AgBa6O2 in C2/c / HSE / calculated band gap: 0.0 eV
Cl8CoNa6 in R-3m / HSE / calculated band gap: 4.6 eV
ordered Cs0.75Na0.25Pb in Cmcm / HSE / calculated band gap: 0.9 eV
Lu2GeI2 in R-3m / HSE / calculated band gap: 0.6 eV
F5Pb2Rb in Immm / HSE / calculated band gap: 5.1 eV
Tl2SrTe2 in R-3m / HSE / calculated band gap: 1.5 eV
Br7Cd3Cs in C2/m / HSE / calculated band gap: 3.0 eV
KSbSeTe in P3m1 / HSE / calculated band gap: 1.2 eV
HgSn2Sr4 in R-3m / HSE / calculated band gap: 0.3 eV
SrO (strontia) in P63/mmc / r²SCAN / calculated band gap: 3.7 eV [measured: SrO (NaCl type, Fm-3m): band gap 6.0 eV (approximate)]
Al4Au3IrLa2 in P-4m2 / r²SCAN / calculated band gap: 0.0 eV
Eu(BF4)2 in C2/m / HSE / calculated band gap: 4.8 eV